Simulation summary

We ran r²SCAN on P replacing the dangling-bond Si (backed by two Si and one O) near HfSiO4 on Si(001) (distance from interface 2 0.6 Å, within Si, underside (001) face adjoining HfSiO4) (remark: one site in one model; not checked against measurements) and found that its passivation reaction energy (negative if exothermic) exchanging atoms with black P and Si (Fermi level at mid-gap of Si) is -0.34 eV.